DFT results

crystal; case; method; remark; ⁹¹Zr quadrupole coupling constant CQ [MHz]
baddeleyite (zirconium dioxide); fluorine–yttrium defect pair (F_O–Y_Zr), charge -1, spin 1/2, on the O site with 3 Zr at a mean 2.09 Å, about C1 symmetry, nucleus: Zr with 7 O at 2.05 to 2.30 Å, 3.31 Å from the atom with the most spin; r²SCAN on HSE06 geometries; not checked against measurements; -21.4